First-principles data

## near-interfacial H_i defect in an a-HfO<sub>2</sub>/a-SiO<sub>2</sub> stack, z = 2.1 Å into a-SiO<sub>2</sub> (z = 0 at interface 1), nearest bonded atoms 1 O at q = +1, 1 Hf and 1 Si at q = -1
HISS results
remark: one site in one model; shallow levels aren't counted; its depth differs with its charge
thermodynamically stable charge state with E<sub>F</sub> at the valence band maximum of amorphous HfO<sub>2</sub>: 1 e
thermodynamically stable charge state for E<sub>F</sub> at the a-HfO<sub>2</sub> CBM: -1 e

## O vacancy near the amorphous HfO<sub>2</sub>/amorphous Al<sub>2</sub>O<sub>3</sub> interface, 3.1 Å from interface 2 in a-Al<sub>2</sub>O<sub>3</sub>, coordinated by 3 Al
HSE06 results
remark: one site in one model; shallow levels aren't counted; the defect moves or rebonds away from this site; a lower structure may be missing
thermodynamically stable charge state with E<sub>F</sub> at the valence band maximum of amorphous HfO<sub>2</sub>: 2 e
thermodynamically stable charge state for E<sub>F</sub> at the a-HfO<sub>2</sub> CBM: 0.00 e